With transition-state theory on RPBE//r²SCAN+rVV10, we obtain for the reaction SiH2Cl2(g) → SiHCl2* + H* (dissociative adsorption) at the two atoms of one dimer (bare Si and bare Si) on otherwise Br-covered Si(001)-2×1 (2.36 nm² cell) (remark: r2SCAN+rVV10 missed its lab check on barriers) a log10(rate/s⁻¹) per free site from the gas at 1 Torr, 400 °C of -4.5, a log10(rate/s⁻¹) per free site from the gas at 1 Torr, 600 °C of -3.2, a log10(rate/s⁻¹) per free site from the gas at 1 Torr, 800 °C of -2.3 and a log10(rate/s⁻¹) per free site from the gas at 1 Torr, 1000 °C of -1.7.
Calculations on the etch step (*Ge)(*Si)SiCl2 + HCl(g) → (*Si)SiCl3 + *GeH (HCl breaking the Si-Ge back bond; once the site has reacted with 1 HCl) on 2×1-reconstructed Si0.5Ge0.5(100) surface, one Cl per dimer atom (1.22 nm² surface cell) with transition-state theory on r²SCAN+rVV10 (remark: this method missed its lab check on barriers; includes the strain of a crowded layer; one random arrangement of the alloy) yield a log10(rate/s⁻¹) per free site, from the gas at 1 Torr and 25 °C of -21.4, a log10(rate/s⁻¹) per free site, from the gas at 1 Torr and 250 °C of -11.2, a log10(rate/s⁻¹) per free site, from the gas at 1 Torr and 600 °C of -5.6, a log10 of the kinetic constant in s⁻¹ for the adsorbed molecule passing over the barrier at 25 °C of -15.1 and a log10 of the kinetic constant in s⁻¹ for the adsorbed molecule passing over the barrier at 250 °C of -4.0.
With transition-state theory on r²SCAN+rVV10, we obtain for the etch step (*O)2Si(OH)2 + HCl(g) → (*O)2SiCl(OH) + H2O(g) (HCl replacing OH) on amorphous SiO2 with an OH coverage of 4.1 nm⁻² (starting geometry around one Si atom: Si-O bonds of 1.60, 1.63, 1.64 and 1.64 Å, in a cell of 1.45 nm²) (remark: this method missed its lab check on barriers; one patch of a glass that a learned potential made; one site of one small amorphous model; the surface is metastable, as it has a lower form) a log10(rate/s⁻¹) per free site, from the gas at 1 Torr and 25 °C of -8.2, a log10(rate/s⁻¹) per free site, from the gas at 1 Torr and 250 °C of -3.6, a log10(rate/s⁻¹) per free site, from the gas at 1 Torr and 600 °C of -1.1, a log10 of the kinetic constant in s⁻¹ for the adsorbed molecule passing over the barrier at 25 °C of -3.5, a log10 of the kinetic constant in s⁻¹ for the adsorbed molecule passing over the barrier at 250 °C of 3.1 and a log10 of the kinetic constant in s⁻¹ for the adsorbed molecule passing over the barrier at 600 °C of 6.6.
Calculations on the reaction AsH3(g) → AsH2* + H* (dissociative adsorption) at two bonded surface atoms (bare Ge and bare Ge) on otherwise H-saturated Ge(110) (1.36 nm² surface cell) with transition-state theory on HSE06-D3(BJ)//r²SCAN+rVV10 with a CCSD(T) cluster correction (remark: r2SCAN+rVV10 missed its lab check on barriers) yield a log10(rate/s⁻¹) per free site from the gas at 1 Torr, 300 °C of 1.2, a log10(rate/s⁻¹) per free site from the gas at 1 Torr, 400 °C of 1.4, a log10(rate/s⁻¹) per free site from the gas at 1 Torr, 500 °C of 1.5, a log10[k(300 °C)/s⁻¹], starting from the adsorbed state of 5.8, a log10[k(400 °C)/s⁻¹], starting from the adsorbed state of 6.9 and a log10[k(500 °C)/s⁻¹], starting from the adsorbed state of 7.6.
Calculations on the etch step *Hf + *OH + HCl(g) → *Hf-Cl + H2O(g) (HCl turning OH into H2O; once the site has reacted with 1 HCl) on bare a-HfO2 (1.19 nm² surface cell) with transition-state theory on r²SCAN+rVV10 (remark: not checked against measurements; a barrierless path may exist; one patch of a glass that a learned potential made; the products lie above the transition state) yield a log10(rate/s⁻¹) per free site, from the gas at 1 Torr and 25 °C of 4.1, a log10(rate/s⁻¹) per free site, from the gas at 1 Torr and 250 °C of 3.5, a log10(rate/s⁻¹) per free site, from the gas at 1 Torr and 600 °C of 3.2, a log10 of the kinetic constant in s⁻¹ for the adsorbed molecule passing over the barrier at 25 °C of 6.1, a log10 of the kinetic constant in s⁻¹ for the adsorbed molecule passing over the barrier at 250 °C of 8.5 and a log10 of the kinetic constant in s⁻¹ for the adsorbed molecule passing over the barrier at 600 °C of 9.7.